HISS gives F replacing O in monoclinic HfO2 (P21/c, no. 14) (3-coordinate O site, mean O–Hf bond length 2.08 Å, spin-only moments 0 μB (charge +1) and 1 μB (charge 0)) a configuration coordinate displacement ΔQ for the +1/0 transition of 2.44 amu^½ Å and a maximum atomic displacement between charge states +1 and 0 of 0.20 Å.